First-principles data

formula & functional & remark & migration energy of the substitutional tungsten–rhodium vacancy complex along [$\bar{1}$11] [eV] & migration energy of the substitutional tungsten–rhodium vacancy complex along [1$\bar{4}$5] [eV] \\
\hline
migration of W atoms along the symmetric Σ7 [$\bar{1}$11] tilt grain boundary on the (321) plane in fcc Rh & PBEsol & the same calculation in r2SCAN missed its lab check & 1.12 & 1.12 \\